Simulation summary

When a selenium-for-silicon substitution (SeSi) in zinc-blende SiGe [F-43m] (an ordered alloy, charge +1, spin 1/2, about Td symmetry, nucleus: Ge with 4 Si at 2.40 Å, 3.93 Å from the atom with the most spin, mean of 12 alike) is calculated with HSE06 (remark: the isotropic part lacks core polarization), the ⁷³Ge principal hyperfine coupling constant of smallest magnitude is -1.93 MHz, the ⁷³Ge principal hyperfine coupling constant of intermediate magnitude is -2.00 MHz and the principal ⁷³Ge HFCC of greatest magnitude is -2.30 MHz.